Calculated properties

When Ni on Ga's site in luzonite Ga3AlAs4 (P-43m) (an ordered alloy, with the pure elements as reservoirs) is calculated with HSE (remark: a hybrid suits this metal reservoir poorly; not checked against measurements), the energy of defect formation with the Fermi level at the gap centre is 1.06 eV, the thermodynamically stable charge state at EF = E_VBM + Eg/2 is -1 e, the formation energy E_f of the defect with charge 0 for a Fermi level at the top of the valence band is 1.70 eV, the formation energy E_f of the defect with charge -1 for a Fermi level at the top of the valence band is 1.90 eV and the formation energy E_f of the defect with charge -2 for a Fermi level at the top of the valence band is 3.35 eV.